Simulation summary

## gaseous Ca(allyl)2⁻, doublet, anion of: bis(allyl)calcium
ωB97X-D3(BJ) results
Hirshfeld charge on Ca: 0.01 e
Hirshfeld charge on each allyl ligand: -0.51 e
net Hirshfeld spin population at the Ca site: 0.87
Hirshfeld spin population on each allyl ligand: 0.07

## gaseous CaBr, name: calcium monobromide
ωB97X-D3(BJ) results
Hirshfeld charge on Ca: 0.41 e
Hirshfeld charge on Br: -0.41 e
net Hirshfeld spin population at the Ca site: 0.97
net Hirshfeld spin population at the Br site: 0.03